DFT results

rVV10 run on ZrSn2F8 (space group C2/m), +2.4% biaxial strain in the (001) plane finished: maximum first-shell bond length around tin = 2.498 Å, perpendicular strain ε⊥ along the (001) normal = -3.244 %
HSE run on Cd2Si2P3Sb (space group C2) finished: theoretical lowest direct bandgap = 1.475 eV